When CuInS3Sr [P21/m] is calculated with r2SCAN+D3(BJ)-ATM, the CBM effective mass is 0.27 m_0.

We ran DFT-r2SCAN on ordered InTe0.25Se0.5S0.25 [Pm] and found that its CBM effective mass is 0.14 m_0.

We ran rVV10 on a sheet of MnPd2O6 [P-31m] (1 layer) and found that its CBM effective mass is 1.09 m_0.

When Mg5P4Sr [P-3m1] is calculated with HLE16, the CBM effective mass is 0.48 m_0.